Computed values

Q: What does r2SCAN and r2SCAN+rVV10 give for tetragonal Rb2TeBr6?
A: The total (electronic + ionic) dielectric constant is 7.8.

Q: What does r2SCAN give for YF3 (P63/m, no. 176)?
A: The highest infrared-active longitudinal optical mode frequency is 483 cm⁻¹.

Task: estimate the r2SCAN result for Ni3P (I-4) (at 300 K) (remark: metallic, and in good metals electrons carry most of the heat; the lattice part leaves out scattering by electrons, so may be too high).
Answer: κph ∥ a 2.9 W m-1 K-1, κL along b 2.9 W m-1 K-1 and phonon thermal conductivity parallel to c 2.9 W m-1 K-1

Task: estimate the PBEsol result for Zr7As4 (C2/m).
Answer: superconducting energy gap 0.095 meV, London magnetic penetration depth 110 nm, coherence length ξ 320 nm, renormalized Sommerfeld coefficient γ0(1 + λep) 27 mJ/(K² mol of formula units), electronic density of states N(EF) for both spin directions 0.73 per eV per atom and intraband plasma frequency Ωp 2.1 eV

Task: estimate the r2SCAN+U result for SrMnS2O8 (R-3, no. 148).
Answer: Sr-projected mean phonon frequency 101 cm⁻¹, Mn-projected mean phonon frequency 178 cm⁻¹, S-projected mean phonon frequency 687 cm⁻¹ and O-projected mean phonon frequency 507 cm⁻¹

Task: estimate the r2SCAN+U+rVV10 result for W3CsCl9 (P-3, no. 147) (temp. 600 K).
Answer: intragranular κ_lat along the a axis (grain size 100 nm) 0.32 W m-1 K-1, intragrain lattice thermal conductivity along b for a grain size of 100 nm 0.32 W m-1 K-1 and lattice thermal conductivity along the c axis within a single 100 nm grain 0.30 W m-1 K-1

Q: What does r2SCAN give for V2ScYO8 (I-4m2, no. 119) (remark: without LO-TO splitting)?
A: The highest phonon wavenumber at q = 0 (without LO–TO splitting) is 941 cm⁻¹.

Task: estimate the r2SCAN with spin–orbit coupling result for positive charge carriers (holes) in AlInAg2Se4 (I-4, no. 82) (remark: The undoped crystal's own electrons and holes change the coefficient by 10 μV/K or more up to 10¹⁸ per cm³ at 900 K, and the second set's often at heavier doping and lower temperature too. Those values hang on the gap, and on giving electrons and holes the same relaxation time. r2SCAN usually makes a gap too narrow. HSE06 gives these bands a gap of 1.57 eV).
Answer: thermoelectric power at 300 K and a carrier density of 1e+18 cm⁻³ 540 μV/K, thermoelectric power at 300 K and a carrier density of 1e+19 cm⁻³ 347 μV/K, thermoelectric power at 300 K and a carrier density of 1e+20 cm⁻³ 187 μV/K and thermoelectric power at 300 K and a carrier density of 1e+21 cm⁻³ 87 μV/K

Q: What does r2SCAN give for Fe3AlC (R-3m)?
A: The mean on-site interatomic force constant (IFC) for Fe is 194 N/m, the mean on-site interatomic force constant (IFC) for Al is 98 N/m and the mean on-site interatomic force constant (IFC) for C is 328 N/m.

Q: What does r2SCAN give for BeP2O6 (P21/c, no. 14) (remark: without LO-TO splitting)?
A: The highest phonon wavenumber at q = 0 (without LO–TO splitting) is 1335 cm⁻¹.

Q: What does r2SCAN with spin–orbit coupling give for electrons in Y2AlF9 (P-3m1)?
A: The thermoelectric power at 900 K and a carrier density of 1e+18 cm⁻³ is -582 μV/K, the thermoelectric power at 900 K and a carrier density of 1e+19 cm⁻³ is -384 μV/K, the thermoelectric power at 900 K and a carrier density of 1e+20 cm⁻³ is -196 μV/K and the thermoelectric power at 900 K and a carrier density of 1e+21 cm⁻³ is -44 μV/K.

Q: What does r2SCAN give for langasite-type NbGa3Ca3Si2O14?
A: The highest lattice vibrational frequency is 1040 cm⁻¹, the highest Γ-point LO phonon wavenumber is 1037 cm⁻¹, the ⟨ωph⟩ is 407 cm⁻¹, the TD derived from the average phonon frequency is 781 K, the largest phonon band gap is 69 cm⁻¹ and the zero-point vibrational energy is 75.7 meV/atom.